{"formula": "C_Si defect near the polar-face SiO2/4H-SiC interface", "case": "interface 2, 4H-SiC (000-1) (C face)/amorphous SiO2, d = 1.3 Å into the SiO2, site bonded to 4 O atoms", "xc": "DFT-r2SCAN", "remark": "one site in one model; includes a wider rearrangement of the stack; involves a charge that breaks a bond of the interface's own; the same calculation in HSE06 missed its lab check", "effective correlation energy U_eff at charge state -1 [eV]": 0.12}